dimagnesium carbide [No. 225], (110) slab, film 3.8 angstroms in thickness; PET-OMAD-S (machine-learned potential); surface energy σ: 1.21 J m⁻²
ScMnGe [P4/nmm], (001) surface, 20.2 Å film; HSE (remark: doubtful: it includes the strain energy of another functional's geometry); surface energy σ: 1.13 J m⁻²